First-principles data

W7Mo5 (space group C2/m) | r2SCAN | N_5d(E_F) of W in states/(eV·W atom) 0.33 | N_4d(E_F) of Mo in states/(eV·Mo atom) 0.39